compound & system & theory & remark & migration barrier at +1% strain under uniaxial stress along [100] in the most favourable orientation [eV] \\
\hline
rhombohedral LAO & oxygen-vacancy-assisted migration of oxygen-site chlorine, path: the lowest for long-range travel, charge +3 & DFT (r2SCAN) & rough, as the host's stress is far from linear; the pair may not be bound; a rival form or path lies close; an unconfirmed saddle; it may have changed its form; not checked against measurements & 1.068 \\